First-principles data

Compound, Case, Method, Remark, Ga 2p core-level binding energy shift relative to the Ga average in the defect-free film [eV]
low-density amorphous InGaZnO4 (5.24 g/cm³), "Ga atom (with a share of the trapped electrons; neighbours O at 1.84, 1.84 and 2.00 Å; nearest metal Ga at 2.42 Å; 3.32 Å from the defect) at interstitial H (charge -1; as a hydroxyl; nearest metals Zn at 2.5 Å, Ga at 2.7 Å, In at 2.9 Å, Ga at 3.3 Å and Ga at 3.6 Å)", r2SCAN ΔSCF, "not checked against measurements; a learned potential made the glass; metals trap two of the electrons, and in HSE06 such forms are almost never as stable as charge +1; includes a lasting rearrangement of the glass; without the cell's charged background, about 0.2 eV higher per unit of positive charge", -0.25